N2* → 2 N* on NH-precovered Ir(111) (7.8 NH/nm²), slab area 1.03 × 10⁻¹⁴ cm² per cell
functional: r2SCAN+rVV10//rev-vdW-DF2
remark: the same calculation in rev-vdW-DF2 missed its lab check on clean surfaces' barriers; the layer has a lower arrangement that the search missed; the layer rearranges into a higher form than its reference, and a lower one may exist
reverse activation barrier from the separately adsorbed products: 2.08 eV
energy of the transition state relative to the gas-phase reactant: 3.06 eV
energy of the transition state less that on the clean surface, both relative to the gas: 1.26 eV

bare TiN(100), Si atom (in SiH3; bonded to 3 H, and to 2 Ti of the surface) of the adsorbed product of the step SiH4 → SiH3* + H*, coverage 0.86 per nm²
functional: r2SCAN ΔSCF on r2SCAN+rVV10 geometries
remark: not checked against measurements; the program warned about the relaxation's electronic state; the product may have lower forms
core-level Si 2p3/2 binding-energy shift (relative to Si bonded to 4 H in gaseous SiH4, after adding the adsorbate-free surface's work function): -4.70 eV
initial-state part of the Si 2p3/2 shift (relative to Si bonded to 4 H in gaseous SiH4, after adding the adsorbate-free surface's work function): -1.57 eV
final-state (screening) part of the Si 2p3/2 shift (relative to Si bonded to 4 H in gaseous SiH4, after adding the adsorbate-free surface's work function): -3.13 eV

amorphous In-Ga-Zn oxide (In:Ga:Zn = 3:2:1), Zn atom (bonded to 4 O; 2.54 Å from the defect) at interstitial H (charge -1; as a hydroxyl; nearest metals Ga at 2.4 Å, Ga at 2.5 Å, Zn at 2.5 Å, In at 2.7 Å and In at 2.7 Å)
functional: r2SCAN meta-GGA
remark: such values missed their lab check; a learned potential made the glass; it may ionize in a larger cell; metals trap two of the electrons, and in HSE06 such forms are almost never as stable as charge +1
quadrupole coupling C_Q of ⁶⁷Zn: 24.4 MHz
field-gradient asymmetry η: 0.79

Al(CH3)(CH3CH(CH2)CH3) adsorbed on Al-terminated D0₂₃-ZrAl3(110)
functional: rev-vdW-DF2
remark: this method missed its lab check; some starts fell apart, so it may be short-lived
formation energy (against Al(s), CH4(g) and H2(g)): 2.30 eV

cubic boron arsenide [#216], arsenic-arsenic pair (As_B–As_B), most favourable atomic arrangement for each defect charge
functional: HSEsol
remark: the spin is unsure; the pair may not be bound; not checked against measurements
lowest principal value of the elastic dipole (positive if it expands the crystal) (charge +2, Fermi level at the valence band top): 27.6 eV
middle principal value of the elastic dipole (positive if it expands the crystal) (charge +2, Fermi level at the valence band top): 30.4 eV
highest principal value of the elastic dipole (positive if it expands the crystal) (charge +2, Fermi level at the valence band top): 37.3 eV

monoclinic HfO2(001) between Ti3AlC(001) electrodes, O atom (bonded to 3 Hf at 2.06 to 2.36 Å and 1 Ti at 2.26 Å; 3.9 Å from the defect's centre; 3.1 Å into the monoclinic HfO2(001) from the electrode's outer plane) at Cl on C's site (0.8 Å into the electrode from the electrode's outer plane) in a stack
functional: PBEsol ΔSCF on r2SCAN geometries
remark: atoms' shifts narrowly missed their lab check; one small model of the interface; includes a wider rearrangement of the stack; the stack's own moments are left out; the shift's zero is unsure by a few tenths of an eV
core-level O 1s binding-energy shift (relative to the mean line 3 to 5.5 Å from the metal in the monoclinic HfO2(001) without the defect): -0.12 eV
initial-state part of the O 1s shift (relative to the mean line 3 to 5.5 Å from the metal in the monoclinic HfO2(001) without the defect): 0.17 eV
final-state (screening) part of the O 1s shift (relative to the mean line 3 to 5.5 Å from the metal in the monoclinic HfO2(001) without the defect): -0.29 eV

a-SiO2 with a low mass density, reaction Si-O + H2 → Si-H + H-O of one molecule with one Si-O bond, scission of a representative 1.61 Å bond, with 4 O around the attacked silicon and 2 Si subtending 146° at the leaving oxygen
functional: PBE0-D3(BJ) on r2SCAN+rVV10 geometries
remark: barely checked against measurements; the glass is a bond-switching model; probably about 0.2 eV too low, to judge by coupled cluster on molecules; the attacked bond doesn't fully break
transition-state energy (relative to the free gas and the empty glass): 2.47 eV
activation barrier (from the molecule's lowest state beside the bond): 2.58 eV

monoclinic YAl3N4 [#8], bromine-on-nitrogen substitution, atomically ordered alloy, substitution at the 2a Wyckoff site, 4 neighbouring Al atoms, average site–Al distance 2.02 Å
functional: DD-RSH-CAM
remark: a further charge may be stable; a lower state may be missing
highest stable charge: 2 e
lowest stable charge: 0.00 e

TaSi2 [P6222], Ga migration by the vacancy mechanism, on Si's site, paired with a vacancy of Si
functional: RPBE on r2SCAN geometries
remark: not checked against measurements; activation energies built on it missed their lab check
migration barrier (within the (001) plane): 0.74 eV
upper bound on the migration barrier (in all three dimensions): 0.86 eV
top of the highest hop in which the guest moves (above the lowest guest-vacancy pair): 0.52 eV

monoclinic zirconia, cobalt-on-zirconium substitution, charge -2, spin 3/2, about C1 symmetry, nucleus: O with 2 Zr at 1.99 to 2.07 Å and 1 Co at 2.10 Å, 2.1 Å from the atom with the most spin
functional: HSE06 hybrid DFT
principal ¹⁷O hyperfine value (smallest in size): -10.3 MHz
principal ¹⁷O hyperfine value (middle in size): -10.4 MHz
principal ¹⁷O hyperfine value (largest in size): -17.1 MHz
core-polarization part of the isotropic ¹⁷O hyperfine coupling: 1.08 MHz

sapphire (alumina), lanthanum-carbon pair (La_Al–C_Al), q = +2, S = 1/2, approximately C1 symmetry
functional: r2SCAN on HSE06 geometries
net spin on all the Al atoms: 0.00 electrons
net spin on all the C atoms: 0.00 electrons
net spin on all the La atoms: 0.05 electrons
net spin on all the O atoms: 0.95 electrons

C_i at the asymmetric Σ17 61.9° (1 -5 5)/(-7 -1 1) GB in fluorite CoSi2, rank 2 among 107 sites, lowest MLIP energy first, solute density 0.99 nm⁻²
functional: r2SCAN meta-GGA
remark: not checked against measurements; may depend on the cell's size
segregation energy from its most stable site in bulk CoSi2 (negative if bound): -0.70 eV

amorphous In-Ga oxide (In:Ga = 2:1), O atom (of a hydroxyl; neighbours In at 2.15 Å (which has 6 O), In at 2.16 Å (6 O); H at 0.969 Å; 0.97 Å from the defect) at interstitial H (charge +1; as a hydroxyl; nearest metals In at 2.5 Å, In at 2.6 Å, In at 2.8 Å, Ga at 2.9 Å and In at 3.0 Å), 1 eV broadening, energy scale calibrated to ZnO's measured peak
functional: r2SCAN with half a core hole
remark: such values missed their lab check; a learned potential made the glass; includes a lasting rearrangement of the glass
onset of the O K-edge absorption (where the cross-section reaches 0.25 Mb): 533.49 eV
centroid of the O K-edge absorption (over 528 to 548 eV): 539.83 eV
peak energy of the O K-edge absorption (1st of 3 peaks): 536.7 eV
peak energy of the O K-edge absorption (2nd of 3 peaks): 540.9 eV
peak energy of the O K-edge absorption (3rd of 3 peaks): 546.0 eV

diffusion of the pair of substitutional W and a vacancy on Al sites along the (112)[1-10] symmetric tilt grain boundary in θ-CuAl2
functional: DFT (PBEsol)
remark: not checked against measurements; the defect's lowest form includes an antisite, and might come apart
segregation energy from the same defect in bulk CuAl2 (negative if bound): -1.41 eV

amorphous Ga-Zn-O with Ga:Zn = 1:2, O atom (bonded to 2 Ga and 2 Zn; 4.00 Å from the defect) at an O vacancy holding one H (charge +1; as H on metal; the missing O was bonded to 1 Ga and 2 Zn; nearest metals Ga at 1.7 Å, Zn at 2.0 Å, Zn at 2.1 Å, Ga at 3.0 Å and Zn at 3.4 Å)
functional: r2SCAN meta-GGA
remark: not checked against measurements; a learned potential made the glass; without the cell's charged background, about 0.2 eV higher per unit of positive charge; with the core hole its sign may differ
initial-state O 1s binding-energy shift (relative to its element's mean in the defect-free film): 0.57 eV
initial-state O 1s binding-energy shift (relative to the same atom without the defect): 0.18 eV

monoclinic hafnium oxide [#14], vacancy-aluminum pair (v_O–Al_Hf), 4-coordinate O site, mean O–Hf bond length 2.20 Å, spin-only moments 0 μB (charge -1) and 1 μB (charge -2)
functional: HSE06 hybrid DFT
remark: the pair isn't bound at some charges; the host also self-traps holes; such energies were too low in their lab check
vertical emission energy if radiative (hole capture at charge -2): 4.74 eV